Simulation summary

[r2SCAN on HSE06 geometries] wurtzite GaN (space group P6₃mc), Mn_{Ga}-Ca_{Ga} associate, charge 0, spin 3/2, about Cs symmetry, nucleus: Ga with 4 N at 1.93 to 1.95 Å, 3.23 Å from the atom with the most spin, mean of 2 alike (remark: the sign means little, as η is near 1): nuclear quadrupole coupling constant (NQCC) of gallium-69 = 4.25 MHz
[r2SCAN on HSE06 geometries] baddeleyite-type HfO₂, Cuᵢ-Y_{Hf} associate, charge -1, spin 1/2, about C1 symmetry, nucleus: Cu with 3 O at 1.94 to 2.19 Å and 4 Hf at 2.57 to 2.75 Å, part of the defect and with the most spin (remark: transition-metal guests' couplings missed their lab check; this charge is never the stable one): copper-63 isotropic hyperfine parameter = 2123 MHz, axial hyperfine parameter b of copper-63 (A∥ = a_iso + 2b) = 39.6 MHz
[DD-r2SCAN] diamond (C), point defect Pd_{C}, spin state with total moment 2 μB for defect charge 0 and 3 μB for defect charge -1 (remark: the spin is unsure; such values missed their lab check): vertical optical emission energy, conduction band to defect, charge 0 before capture = 1.81 eV, vertical excitation energy from the defect level to the CBM, initial charge state -1 = 2.23 eV, vertical emission energy for radiative hole capture at charge state -1 = 3.36 eV, vertical photoionisation energy for hole release from charge state 0 = 3.77 eV
[r2SCAN] an O vacancy with added N near the interface of amorphous HfO2 on amorphous In2O3, 2.4 Å into the amorphous In2O3 from interface 1 (remark: one site in one model; shallow levels aren't counted; includes a wider rearrangement of the stack; a more oxidized form may be more stable): q(EF = E_VBM), a-In₂O₃ = 5 e
[DD-PBE0 on HSE06 geometries] 4H-SiC, Ti_{Si}-Be_{Si} associate, 4H polytype, charge -1, spin 1/2, on the hexagonal site of Si and the quasi-cubic site of Si, about C1 symmetry, nucleus: Be with 3 C at 1.82 to 1.84 Å, part of the defect, 2.25 Å from the atom with the most spin: isotropic part of the beryllium-9 hyperfine coupling tensor = 2.52 MHz, ⁹Be anisotropic hyperfine parameter b (A∥ = a + 2b) = -1.41 MHz, CQ(⁹Be) = 1.55 MHz, net unpaired spin inside the atomic Voronoi polyhedron = 0.053 electrons
[r2SCAN] amorphous oxide of Ga and Zn in the atomic ratio 1:2, Zn atom (bonded to 4 O; 3.86 Å from the defect) at an O vacancy holding one H (charge +1; as H on metal; the missing O was bonded to 4 Zn; nearest metals Zn at 1.7 Å, Zn at 2.0 Å, Zn at 2.2 Å, Zn at 2.7 Å and Zn at 3.2 Å) (remark: such values missed their lab check; a learned potential made the glass): ⁶⁷Zn quadrupolar coupling constant C_Q = 32.3 MHz, asymmetry parameter η of the electric field gradient tensor = 0.77
[optB88-vdW on rev-vdW-DF2 geometries] bare wurtzite ZnO(101̄0), ordered monolayer of the alcohol C18H38O (R-OH → RO* + H*, R = octadecyl, H* on a surface anion), molecular coverage 3.98 nm⁻², 2 per periodic cell (remark: not checked against measurements; protons moved, so the layer isn't quite the equation's product): monolayer formation energy per molecule from the uncoated substrate and the vapor (negative values favorable) = -3.51 eV
[PBE0-D3(BJ) on r2SCAN+rVV10 geometries] organosilicate glass (SiCOH) with one methyl group to each Si (modelled as Si22C22O33H66), reaction Si-CH3 + H2S → Si-SH + CH4 of one molecule with one Si-CH3 bond, at one 1.84 Å bond picked as typical, with the attacked Si bonded to O at 1.63, O at 1.63, O at 1.63 and C at 1.84 Å, and the leaving C to 3 H and 1 Si at angles of 111°, 111° and 111° to the bond (remark: the same calculation in r2SCAN+rVV10 missed its lab check on reaction energies; the glass is a bond-switching model): ΔEr (free gas + empty glass → reacted glass + free gaseous byproduct, < 0 if favorable) = -0.68 eV
[CCSD(T)//ωB97X-D3(BJ)] gas-phase dissociative electron attachment e⁻ + Si(OH)2(OEt)2 → Si(OH)2(OEt)⁻ + OEt (remark: not checked against measurements; a structure keeps a stray imaginary mode): thermochemical threshold at 0 K = 4.00 eV
[LAK on r2SCAN geometries] amorphous oxide of In and Zn in the atomic ratio 1:1, O atom (bonded to 3 Zn at 1.91 to 1.95 Å), pristine structure from quench run 5 (remark: such values missed their lab check; a learned potential made the glass): ¹⁷O quadrupolar coupling constant C_Q = -3.65 MHz
[PBEsol] Ru substituting for Ni at the Σ7 (321)[1̄11] symmetric tilt grain boundary in CsCl-type NiAl, A = 0.92 nm² per solute (remark: not checked against measurements): minimum segregation energy over all sites, relative to a substitutional site in bulk NiAl (negative if bound) = -0.13 eV
[r2SCAN+rVV10] polar orthorhombic (Pca21) Hf0.5Zr0.5O2 with Ga on 12.5% of the cation sites and compensating vacancies on 3.12% of the O sites, clamped to the polar phase's (001) plane at +2% biaxial strain, in its own lowest orientation, one quasi-random Hf14Zr14Ga4O62 cell: average effective coordination number of Ga = 5.1, average bond length of Ga = 1.962 Å, average effective coordination number of Hf = 6.2, average bond length of Hf = 2.116 Å, average effective coordination number of Zr = 6.3, average bond length of Zr = 2.135 Å